Simulation summary

Zn2SSe (space group P-4m2), -1.5% biaxial strain in the (110) plane
functional: DFT (PBE)
lattice parameter a: 3.959 Å
lattice constant c: 5.504 Å
ρ: 4.657 g/cc
average nearest-neighbor distance: 2.390 Å
minimum first-shell coordination distance d_min of Se: 2.454 Å
maximum first-shell bond length around selenium: 2.454 Å

Cs2AgInCl6 double perovskite (space group Fm-3m)
functional: PW91
theoretical bandgap energy: 0.9 eV

Al2PAs (space group P3m1), +3% biaxial strain in the (0001) plane
functional: DFT (PBEsol)
volume per atom: 23 Å³ per atom

CoNiGeSi (space group Pmm2), +2.4% biaxial strain in the (010) plane
functional: r2SCAN meta-GGA
DOS near E_F (about ±0.2 eV): 0.566 states/eV per atom
mean Fermi speed: 2.920 10⁵ m/s

VScPSb (space group P63mc)
functional: DFT (PBE)
volume per atom: 19 Å³ per atom

MoWO6, two-dimensional (2D) nanosheet, -1.5% biaxial strain in its plane
functional: DFT (PBE)
mean in-plane stress (σ_xx + σ_yy)/2 (negative in compression): -4.086 N/m

Mn5V3Ti4 (space group Amm2)
functional: DFT (PBE)
formation enthalpy: -0.2 eV/atom

TaVSe5 (space group Pm), +1% biaxial strain in the (001) plane
functional: PBE+D3(BJ)
strain energy per atom: 0.517 meV per atom
average in-plane stress (tensile positive): 0.318 GPa

CdLiH2 (space group P4/mmm), at 2.5 GPa
functional: DFT (PBEsol)
DOS near E_F (about ±0.2 eV): 0.165 states/eV per atom
mean Fermi speed: 9.409 10⁵ m/s

B2 ZnTi (space group Pm-3m), started as CsCl type
functional: PW91
volume per atom: 15 Å³ per atom

ScGe2SbTe5 (space group P3m1)
functional: DFT-LDA
remark: doubtful: it includes the strain energy of another functional's geometry
formation enthalpy: -0.4 eV/atom

P (phosphorus), two-dimensional (2D) nanosheet
functional: vdW-DF-C09
conduction band minimum below the vacuum level: 4.3 eV